{"compound": "Be1 Pb4 S1 Se4", "space_group": "R3m", "method": "DFT-PBEsol", "volume [Å³ per atom]": 30.7}